Simulation summary

Q: What does PBEsol give for tetragonal Hf0.5Zr0.5O2 (P42/nmc) whose cation sites are 12.5% Al and 6.25% Ti and whose O sites are 3.12% vacant for charge compensation (σ = 0, single SQS configuration, Hf13Zr13Al4Ti2O62) (remark: not checked against measurements)?
A: The shortest cell edge in the pseudocubic setting is 5.020 Å, the bpc (apc ≤ bpc ≤ cpc) is 5.035 Å and the longest pseudocubic lattice parameter is 5.182 Å.

Q: What does RPBE//r2SCAN+rVV10 give for the removal of one surface atom as AgCl(g) on initially clean Ag(100) after adsorption of 9.0 Cl atoms per nm² (cell area 1.33 nm²) (remark: not checked against measurements; a rebuilt layer, which a real surface needn't reach; an upper bound)?
A: The removal energy of the most easily removed site found, with surface species providing any ligands is 0.87 eV.

Task: estimate the PBEsol result for the Σ17 (223)[1-10] STGB in CsCl-type RhAl (remark: not checked against measurements).
Answer: grain boundary energy per unit area 1.599 J/m²

Q: What does ωB97M-V/SMD//B3LYP-D4 with 12 explicit outer waters give for the aqueous equilibrium [Cu(SO4)(H2O)5] + SO4²⁻ ⇌ [Cu(SO4)2(H2O)4]²⁻ + H2O (ligand, in any protonation state: sulfate) (remark: this method missed its lab check; the method's mean absolute error on like measurements is 1.8 log units)?
A: The lg K for complex formation at 25 °C is 0.8 and the standard Gibbs free energy of reaction at 25 °C is -4.3 kJ mol⁻¹.

Task: estimate the r2SCAN+rVV10 result for an Al atom (bonded to 2 C and Cl, and to O of the surface) of intact adsorbed AlMe2Cl on pristine MgO (100) facet (areal coverage of 0.71 per square nanometer).
Answer: length of the Al–C bond 1.97 Å, length of the Al–Cl bond 2.22 Å, Al(adsorbate)-O(surface) bond distance 1.83 Å and height relative to the topmost heavy atom of the surface before adsorption 2.2 Å

Q: What does r2SCAN give for the 3C polytype of SiC (F-43m) with phosphorus substituting for 3.7% of the carbon at a dopant density of 1.8×10²¹ cm⁻³ (regularly spaced neutral dopants, constrained to the pristine r2SCAN cell, no SO coupling) (remark: not checked against measurements)?
A: The electron–dopant coupling strength (RMS matrix element × cell volume, Δk = 0.96 Å⁻¹, 0.89 eV from the CB edge) is 43 eV Å³.

Q: What does r2SCAN give for t-phase (P42/nmc) Hf0.5Zr0.5O2 with Si dopants on 6.25% of cation sites and non-charge-compensating vacancies on 3.12% of O sites (σ = 0, single SQS configuration, Hf15Zr15Si2O62) (remark: the same calculation in r2SCAN+rVV10 missed its lab check; the polar phase is strongly distorted; the tetragonal cell is distorted, and is tetragonal only on average)?
A: The energy relative to the polar orthorhombic Pca2_1 phase is -5.9 meV per formula unit.

Task: estimate the HISS + one-dimensional multiphonon theory with HSE06 coupling result for a substitutional Ti impurity at the Ga site in ZB GaAs (total magnetic moment 0 μB for q = +1 and 1 μB for q = 0) (remark: other routes probably dominate; such values missed their lab check badly, and real capture can be far faster).
Answer: direct NMP hole capture cross section, 300 K, charge state 0 8.3e-20 cm²

Q: What does r2SCAN give for the twin lamella three spacings thick on (111) in CdSe (space group F-43m) (both faces together)?
A: The excess volume per unit fault area, ΔV/A is 0.003 Å and the electron potential energy discontinuity at the fault, positive if higher on the cation-face side is 0.054 eV.

Q: What does r2SCAN give for N-decorated O vacancy near the interface of amorphous Al2O3 on amorphous InGaZnO4 (z = 1.5 Å into amorphous InGaZnO4, with z = 0 at interface 1) (remark: one site in one model; a nearby site is lower; a lower state of another sort isn't counted; a lower structure may be missing; includes a wider rearrangement of the stack; not checked against measurements)?
A: The detachment energy of nitrogen as a free atom when the Fermi level lies at the conduction band edge of amorphous InGaZnO4 is 4.11 eV.

Q: What does r2SCAN+rVV10 give for a free-standing (11-20) film of 10 cation layers cut from wurtzite (P63mc) AlN (bare) (remark: not checked against measurements)?
A: The specific surface energy (mean of both faces) is 2.74 J/m², the energy above the bulk wurtzite phase (P63mc) is 457.1 meV per cation and the abs. face-to-face vacuum-level offset is 0.00 eV.

Task: estimate the RPBE//rev-vdW-DF2 result for Si-terminated TaSi2(10-12) with an adlayer of CH (A = 1.53 nm²) (remark: not checked against measurements; the surface itself rearranges).
Answer: mean energy of formation per adsorbate from CH4(g) and H2(g) at 7.9 per nm² 1.57 eV, mean energy of formation per adsorbate from CH4(g) and H2(g) at 9.8 per nm² 1.72 eV and mean energy of formation per adsorbate from CH4(g) and H2(g) at 10.5 per nm² 1.77 eV

Q: What does PW6B95-D3(BJ)//ωB97X-D3(BJ) give for the product complex of the gas-phase protolysis MoCp(CO)2(NO) + CH3OH → Mo(CH3O)(CO)2(NO) + CpH (multiplicity = 1) (remark: not checked against measurements)?
A: The relative enthalpy at 298 K (vs. separated reactants) is 80.6 kJ mol⁻¹.

Task: estimate the RPBE on r2SCAN+rVV10 geometries result for single manganese adatom on suspended monolayer WS2 (1H polytype) without defects (remark: not checked against measurements; assumes that the spin changes freely).
Answer: energy barrier for passing through the monolayer from the landing site 2.49 eV

Task: estimate the r2SCAN + Boltzmann transport with a constant mean free path result for Ga4Ti2Zr (space group I4/mmm) (geometry optimized at the r²SCAN level) (remark: this method missed its lab check; so anisotropic that a polycrystal's value can lie far from the mean).
Answer: Hall carrier concentration nH at 295 K (from the magnitude of the mean RH) 2.48 ×10²² cm⁻³ and μ_Hall/ℓ (T = 295 K, MFP ℓ in nm) 1.88 cm2/V·s

Task: estimate the r2SCAN result for an In atom (with a share of the trapped electrons; neighbours O at 2.06, 2.10, 2.20 and 2.35 Å; nearest metal Ga at 2.63 Å; 2.16 Å from the defect) at an O vacancy (charge 0; the missing O was bonded to 1 In and 2 Ga; nearest metals Ga at 1.9 Å, In at 2.2 Å, Ga at 3.0 Å, In at 3.0 Å and Zn at 3.5 Å) in non-crystalline InGaZnO4 (remark: not checked against measurements; a learned potential made the glass; includes a lasting rearrangement of the glass; with the core hole its sign may differ).
Answer: initial-state In 1s binding energy relative to the average for indium in the defect-free film 0.00 eV and In 1s binding energy shift in the initial-state approximation, relative to the same atom without the defect -0.25 eV

Task: estimate the PBEsol + non-self-consistent spin-orbit coupling result for a free-standing [100] nanowire (d = 0.63 nm) of Pt (space group Fm-3m) (temperature 300 K, axial current flow, 8 atoms in the 1D unit cell) (remark: not checked against measurements).
Answer: conductance in the ballistic limit (Fermi energy shifted by -0.2 eV) 2.36 G₀, conductance in the ballistic limit (Fermi energy shifted by -0.1 eV) 3.54 G₀, conductance in the ballistic limit (Fermi energy shifted by +0.1 eV) 3.12 G₀ and conductance in the ballistic limit (Fermi energy shifted by +0.2 eV) 2.89 G₀

Q: What does ωB97M-V//ωB97X-D3(BJ) give for the gas-phase ion-pair dissociation e⁻ + CClBr3 → CClBr2⁺ + Br⁻ + e⁻ (remark: not checked against measurements)?
A: The 0 K thermochemical limit for the reaction is 6.82 eV.

Q: What does LAK + Landauer transport give for the Σ11 (995)/(-3 -3 13)[1-10] asymmetric tilt grain boundary in fcc Rh (remark: the same calculation in r2SCAN missed its lab check; a lower structure may exist; may depend on the cell's size)?
A: The specific resistance is 0.336 fΩ m², the mean reflection coefficient for electrons arriving from the (995) grain is 42.5 %, the mean reflection coefficient for electrons arriving from the (-3 -3 13) grain is 45.4 % and the area-normalised Landauer conductance, G/A is 1.307 ×10¹⁵ S/m².

Task: estimate the LAK on r2SCAN geometries result for an H atom (neighbours In at 1.83 Å (which has 5 O), Zn at 1.87 Å (4 O), In at 2.27 Å (5 O); nearest O at 2.34 and 2.41 Å) at interstitial H (charge -1; as H on metal; nearest metals In at 1.8 Å, Zn at 1.9 Å, In at 2.3 Å, Ga at 2.5 Å and Zn at 3.4 Å) in In-Ga-Zn oxide (amorphous, 5:1:3 metal atomic ratio) (remark: such values missed their lab check, which had only other elements; a learned potential made the glass; usually not the lowest form at this charge).
Answer: ²H quadrupole coupling C_Q (eQV_zz/h) 0.034 MHz and EFG asymmetry parameter η 0.58

Q: What does harmonic transition-state theory on RPBE//rev-vdW-DF2 give for the CH2CH* + O* → C2H2* + OH* step on the (211) surface of Ir?
A: The common logarithm of the rate constant of the forward reaction in s⁻¹ per site, at 200 °C and unit coverages is -10.5, the common logarithm of the rate constant of the forward reaction in s⁻¹ per site, at 300 °C and unit coverages is -6.5, the common logarithm of the rate constant of the forward reaction in s⁻¹ per site, at 400 °C and unit coverages is -3.7 and the base-10 logarithm of the per-site reverse rate constant in s⁻¹ at 300 °C and unit coverages is -4.5.

Q: What does PBEsol on HSE06 geometries give for the model's only Ge atom bonded to three O and one H in the amorphous GeO2 in a stack of GeO2/Ge(111) (remark: atoms' shifts narrowly missed their lab check; one small model of the interface; includes this model's interface dipole)?
A: The initial-state Ge 2p binding-energy shift (relative to the mean line inside the Ge) is -0.09 eV.

Task: estimate the r2SCAN+rVV10//rev-vdW-DF2 result for the elementary step SiH3OC(CH3)(CHC(CH3)(O))(ads) → acac(ads) + SiH3(ads) on the Cu(111) surface (acac: acetylacetonate) (remark: not checked against measurements; a lower, chelated state may have been missed).
Answer: reaction energy E_rxn, non-interacting separate adsorbates -0.09 eV

Q: What does r2SCAN give for interstitial H in amorphous In-Ga-Zn oxide (In:Ga:Zn = 1:3:6) (charge +1, as a hydroxyl whose O is bonded to Zn at 1.98 Å, Zn at 2.15 Å, In at 2.33 Å, with the next O 1.85 Å from H) (remark: a learned potential made the glass; this method's wavenumbers just missed their lab check)?
A: The harmonic vibrational frequency of the O-H stretch is 3373 cm^-1, the O–H bond length is 0.983 Å and the Bader charge on H is 0.60 e.

Q: What does PBE0-D3(BJ)//ωB97X-D3(BJ) give for the dissociative (e,2e) reaction of gas-phase S(O)H2 leading to neutral S(O)H and the H⁺ ion (remark: not checked against measurements)?
A: The 0 K thermochemical limit for the reaction is 15.93 eV.

Task: estimate the RPBE//r2SCAN+rVV10 result for the etch reaction 1/2 In2O3(s) + 3 HCl(g) + pyridine(g) → InCl3(py)(g) + 1.5 H2O(g) (py = pyridine) of bulk In2O3 (space group Ia-3) (remark: only r2SCAN+rVV10 has a lab check's verdict).
Answer: energy of the overall reaction per atom removed -2.20 eV

Task: estimate the r2SCAN+rVV10 result for tetrakis(dimethylamido)molybdenum adsorbed on clean Co(0001) (supercell area of 0.84 nm²) (remark: crowded by its periodic images).
Answer: ΔE_ads for the molecularly adsorbed state (negative = stable) -2.93 eV

Q: What does r2SCAN give for Sr/Zr co-substituted wurtzite GaN with cation-site fractions of 12.5% Sr and 12.5% Zr (σ = 0, single SQS configuration, Ga36Sr6Zr6N48) (remark: the same calculation in r2SCAN+rVV10 missed its lab check)?
A: The ordinary component of the high-frequency dielectric tensor, E ⊥ c is 6.01 and the electronic contribution-only relative permittivity ε∞,33, 3 ∥ c is 6.13.

Task: estimate the LAK on r2SCAN geometries result for an In atom (bonded to 5 O; to 6 O without the defect; 2.56 Å from the defect) at an O vacancy (charge 0; the missing O was bonded to 4 In; nearest metals In at 1.9 Å, In at 2.0 Å, In at 2.6 Å, In at 2.6 Å and In at 3.6 Å) in amorphous In-Ga-Zn oxide (In:Ga:Zn = 3:1:1) (remark: such values missed their lab check, which had only other elements; a learned potential made the glass).
Answer: ¹¹⁵In quadrupole coupling C_Q (eQV_zz/h) 224 MHz

Q: What does PBEsol give for Σ5 (310) symmetric tilt boundary with [001] tilt axis in face-centered cubic gold (remark: not checked against measurements)?
A: The work of separation (W_sep) is 2.00 J/m².

Task: estimate the HSE06-D3(BJ)//r2SCAN+rVV10 result for the etch step (*O)2SnF2 + H2O(g) → (*O)SnF2(OH) + *OH (H2O breaking the Sn-O back bond; once the site has reacted with 1 HF; Sn in place of the reacting Si atom; the site also has a dative bond to *OH) on α-cristobalite SiO2(101) slab terminated by 4.9 single Si–OH groups per nm² of surface (in-plane cell area of 1.63 nm²) (remark: not checked against measurements).
Answer: energy of adsorption before reaction (negative = favourable) -0.99 eV and energy change on forming the product from the separated reactants -0.21 eV

Q: What does B2GP-PLYP-D3(BJ)//ωB97X-D3(BJ) give for the dissociative (e,2e) reaction of gas-phase GeHF leading to neutral GeF and the H⁺ ion (remark: not checked against measurements)?
A: The 0 K thermochemical limit for the reaction is 16.32 eV.